[transition-state theory on r²SCAN+rVV10] organosilicate glass (SiCOH) with one methyl group to three Si (modelled as Si30C10O55H30), reaction Si-O + H2S → Si-SH + H-O of one molecule with one Si-O bond, at one 1.62 Å bond picked for a low transition state, with the attacked Si bonded to 4 O, and the leaving O to 2 Si at an angle of 122° to the bond (remark: not checked against measurements; the glass is a bond-switching model; no tunnelling or back reaction): log10 of the pre-exponential factor in s⁻¹ at 25 °C, including the zero-point contribution = 12.2, intrinsic rate constant at 400 °C with the molecule in place at the bond (log10 of the value in s⁻¹) = -0.4, log10 of the number of reactions per bond per second at 400 °C when equilibrated with the gas at 1 bar = -3.5, log10 of the pre-exponential factor in s⁻¹ at 400 °C, including the zero-point contribution = 11.5, intrinsic rate constant at 900 °C with the molecule in place at the bond (log10 of the value in s⁻¹) = 4.5, log10 of the number of reactions per bond per second at 900 °C when equilibrated with the gas at 1 bar = 0.5
[transition-state theory on r²SCAN+rVV10] TiSi2O6 in the amorphous state, reaction Ti-O + NH3 → Ti-NH2 + H-O of one molecule with one Ti-O bond, at a 1.79 Å scissile bond chosen as representative, where the attacked titanium has 4 O ligands and the leaving oxygen binds 1 Si and 1 Ti at 129° to the bond (remark: not checked against measurements; a learned potential made the glass; other bonds change too; includes the molecule's move from another atom, where it may react more easily; the attacked bond doesn't fully break; no tunnelling or back reaction): log10 of the pre-exponential factor in s⁻¹ at 25 °C, including the zero-point contribution = 14.8, log10 of the pre-exponential factor in s⁻¹ at 400 °C, including the zero-point contribution = 13.5, log10 of the pre-exponential factor in s⁻¹ at 900 °C, including the zero-point contribution = 13.2
[transition-state theory on r²SCAN+rVV10] amorphous Si:H at 10 at.% H concentration (cell composition H12Si108), reaction Si-Si + HCl → Si-Cl + H-Si of one molecule with one Si-Si bond, attack on Si with 4 Si neighbours at one 2.33 Å bond chosen for a low-lying transition state, the departing Si having 4 Si neighbours at 89°, 111° and 134° to the bond (remark: not checked against measurements; a learned potential made the glass; other bonds change too; no tunnelling or back reaction): log10 of the pre-exponential factor in s⁻¹ at 25 °C, including the zero-point contribution = 13.4, intrinsic rate constant at 400 °C with the molecule in place at the bond (log10 of the value in s⁻¹) = 8.2, log10 of the pre-exponential factor in s⁻¹ at 400 °C, including the zero-point contribution = 12.7, intrinsic rate constant at 900 °C with the molecule in place at the bond (log10 of the value in s⁻¹) = 9.9, log10 of the pre-exponential factor in s⁻¹ at 900 °C, including the zero-point contribution = 12.5
[transition-state theory on r²SCAN+rVV10] Si32C16O48H32 model of organosilicate glass (SiCOH) in which one bridge in four is CH2, reaction Si-O + H2S → Si-SH + H-O of one molecule with one Si-O bond, site selected for a low-lying product state, Si–O distance 1.62 Å, first shell of 4 O for the attacked Si and 2 Si for the leaving O, Si–O–Si = 131° (remark: not checked against measurements; the glass is a bond-switching model; no tunnelling or back reaction): log10 of the pre-exponential factor in s⁻¹ at 25 °C, including the zero-point contribution = 11.0, intrinsic rate constant at 400 °C with the molecule in place at the bond (log10 of the value in s⁻¹) = -9.7, log10 of the number of reactions per bond per second at 400 °C when equilibrated with the gas at 1 bar = -13.7, log10 of the pre-exponential factor in s⁻¹ at 400 °C, including the zero-point contribution = 11.2, intrinsic rate constant at 900 °C with the molecule in place at the bond (log10 of the value in s⁻¹) = -0.8, log10 of the number of reactions per bond per second at 900 °C when equilibrated with the gas at 1 bar = -5.6
[transition-state theory on r²SCAN+rVV10] silicon-rich hydrogenated amorphous silicon nitride (SiN:H) with 13% H (modelled as Si52N56H16), reaction Si-Si + NH3 → Si-NH2 + H-Si of one molecule with one Si-Si bond, at one 2.37 Å bond picked as typical, with the attacked Si bonded to 2 N and 2 Si, and the leaving Si to 1 H, 2 N and 1 Si at angles of 100°, 114° and 119° to the bond (remark: not checked against measurements; the glass is a bond-switching model; other bonds change too; the highest of 2 saddles; a higher saddle may lie on the way; no tunnelling or back reaction): log10 of the pre-exponential factor in s⁻¹ at 900 °C, including the zero-point contribution = 10.7
[transition-state theory on r²SCAN+rVV10] amorphous SiO2 with one OH group to six Si (modelled as Si36O75H6), reaction Si-OH + HBr → Si-Br + H2O of one molecule with one Si-OH bond, at one 1.62 Å bond picked for a low transition state, with the attacked Si bonded to 4 O, and the leaving O to 1 H and 1 Si at an angle of 124° to the bond (remark: not checked against measurements; the glass is a bond-switching model; no tunnelling or back reaction): log10 of the pre-exponential factor in s⁻¹ at 25 °C, including the zero-point contribution = 10.4, intrinsic rate constant at 400 °C with the molecule in place at the bond (log10 of the value in s⁻¹) = 5.4, log10 of the number of reactions per bond per second at 400 °C when equilibrated with the gas at 1 bar = -1.3, log10 of the pre-exponential factor in s⁻¹ at 400 °C, including the zero-point contribution = 11.0, intrinsic rate constant at 900 °C with the molecule in place at the bond (log10 of the value in s⁻¹) = 7.9, log10 of the number of reactions per bond per second at 900 °C when equilibrated with the gas at 1 bar = 1.3
[transition-state theory on r²SCAN+rVV10] normal-density SiO2 continuous random network generated by bond switching, reaction Si-O + HCl → Si-Cl + H-O of one molecule with one Si-O bond, one typical bond, r = 1.62 Å, θ(Si–O–Si) = 156°, nearest neighbors of attacked Si: 4 O, of leaving O: 2 Si (remark: not checked against measurements; the glass is a bond-switching model; the attacked bond doesn't fully break; no tunnelling or back reaction): log10 of the pre-exponential factor in s⁻¹ at 900 °C, including the zero-point contribution = 11.4
[transition-state theory on r²SCAN+rVV10] organosilicate glass (SiCOH) with CH3/Si = 1 (Si22C22O33H66 model), reaction Si-CH3 + CH3OH → Si-OCH3 + CH4 of one molecule with one Si-CH3 bond, a single typical 1.84 Å bond between the attacked Si (bound to 3 O, 1 C) and the leaving C (bound to 3 H, 1 Si, angles to the bond 110°, 111°, 112°) (remark: not checked against measurements; the glass is a bond-switching model; no tunnelling or back reaction): log10 of the pre-exponential factor in s⁻¹ at 25 °C, including the zero-point contribution = 14.2, intrinsic rate constant at 400 °C with the molecule in place at the bond (log10 of the value in s⁻¹) = -0.7, log10 of the number of reactions per bond per second at 400 °C when equilibrated with the gas at 1 bar = -9.2, log10 of the pre-exponential factor in s⁻¹ at 400 °C, including the zero-point contribution = 13.1, intrinsic rate constant at 900 °C with the molecule in place at the bond (log10 of the value in s⁻¹) = 4.9, log10 of the number of reactions per bond per second at 900 °C when equilibrated with the gas at 1 bar = -3.3
[transition-state theory on r²SCAN+rVV10] Si4O5N2 in the amorphous state, reaction Si-N + HCl → Si-Cl + H-N of one molecule with one Si-N bond, single bond of length 1.75 Å chosen for a low saddle-point energy, nearest neighbours 2 O and 2 N for the attacked Si and 3 Si for the leaving N, angles to the bond at the latter 115° and 129° (remark: not checked against measurements; a learned potential made the glass; rough, as the saddle's unstable mode wasn't resolved; the attacked bond doesn't fully break; no tunnelling or back reaction): log10 of the pre-exponential factor in s⁻¹ at 25 °C, including the zero-point contribution = 12.0, intrinsic rate constant at 400 °C with the molecule in place at the bond (log10 of the value in s⁻¹) = 7.9, log10 of the number of reactions per bond per second at 400 °C when equilibrated with the gas at 1 bar = 4.4, log10 of the pre-exponential factor in s⁻¹ at 400 °C, including the zero-point contribution = 11.8, intrinsic rate constant at 900 °C with the molecule in place at the bond (log10 of the value in s⁻¹) = 9.5, log10 of the number of reactions per bond per second at 900 °C when equilibrated with the gas at 1 bar = 4.8
[transition-state theory on r²SCAN+rVV10] GeSe in the amorphous state, reaction Ge-Ge + H2 → Ge-H + H-Ge of one molecule with one Ge-Ge bond, at one 2.65 Å bond selected for low transition-state energy, attacked Ge coordinated by 2 Se and 2 Ge, leaving Ge by 2 Se and 2 Ge, its other bonds at 92°, 114° and 116° to the breaking bond (remark: not checked against measurements; a learned potential made the glass; no tunnelling or back reaction): log10 of the pre-exponential factor in s⁻¹ at 900 °C, including the zero-point contribution = 12.6
[transition-state theory on r²SCAN+rVV10] As2Se3 in the amorphous state, reaction Se-Se + H2O → Se-OH + H-Se of one molecule with one Se-Se bond, one selected 2.36 Å bond with a low TS, the attacked Se bonded to 1 Se and 1 As, the leaving Se bonded to 1 Se and 1 As at 99° to the bond (remark: not checked against measurements; a learned potential made the glass; a higher saddle may lie on the way; no tunnelling or back reaction): log10 of the pre-exponential factor in s⁻¹ at 25 °C, including the zero-point contribution = 13.6, intrinsic rate constant at 400 °C with the molecule in place at the bond (log10 of the value in s⁻¹) = 1.7, log10 of the number of reactions per bond per second at 400 °C when equilibrated with the gas at 1 bar = -3.5, log10 of the pre-exponential factor in s⁻¹ at 400 °C, including the zero-point contribution = 12.3, intrinsic rate constant at 900 °C with the molecule in place at the bond (log10 of the value in s⁻¹) = 5.8, log10 of the number of reactions per bond per second at 900 °C when equilibrated with the gas at 1 bar = 0.3
[transition-state theory on r²SCAN+rVV10] p-OSG (SiCOH) with 2 CH3 per 3 Si (cell composition Si27C18O45H54), reaction Si-CH3 + H2S → Si-SH + CH4 of one molecule with one Si-CH3 bond, a single 1.84 Å bond, picked for its low TS energy, between the attacked Si (bound to 3 O, 1 C) and the leaving C (bound to 3 H, 1 Si, angles to the bond 111°, 111°, 112°) (remark: not checked against measurements; the glass is a bond-switching model; no tunnelling or back reaction): log10 of the pre-exponential factor in s⁻¹ at 900 °C, including the zero-point contribution = 11.1